Computed values

Formula; Symmetry; Case; Method; Ionization energy [eV]
CsVCl6; C2/m; (010) surface, 17.2 Å film; WC; 6.9